Simulation summary

| Formula | Symmetry | Functional | Refractive index at 589 nm (at 21° from a) | Refractive index at 589 nm (nearly perpendicular to the ac plane) | Refractive index at 589 nm (at 20° from c) |
|---|---|---|---|---|---|
| C17H18BrO2P | P-1, #2 | r²SCAN+rVV10 shifted to the HSE06 gap | 1.74 | 1.81 | 1.89 |